| Formula | Symmetry | System | Functional | Result |
|---|---|---|---|---|
| (010)-oriented η-Sn₄Au surface | #68 | film 17.6 angstroms in thickness | r2SCAN | mean nearest-neighbor separation 2.862 Å; film thickness (nucleus to nucleus) 14.77 Å; minimum atomic pair distance r_min 2.812 Å |
| (110)-oriented Zn₄Ca₅Ge surface | #123 | film 10.1 angstroms in thickness | r2SCAN | mean nearest-neighbor separation 3.011 Å; film thickness (nucleus to nucleus) 8.143 Å; minimum atomic pair distance r_min 2.968 Å |
| Al | - | (0001)-cut slab, about 14 Å thick, with indium in place of the outermost aluminum | PBEsol | mean nearest-neighbor separation 2.830 Å; geometric thickness (center to center of the outermost atoms) 12.58 Å; shortest interatomic distance between a substituted site and the remainder of the film 3.195 Å |
| Ag₃Pt | - | (11-20)-cut slab, ≈8-Å-thick layer, film plane {110} in the underlying cubic frame, outermost Ag exchanged for Au | PBEsol | mean nearest-neighbor separation 2.728 Å; geometric thickness (center to center of the outermost atoms) 7.026 Å; shortest interatomic distance between a substituted site and the remainder of the film 2.737 Å |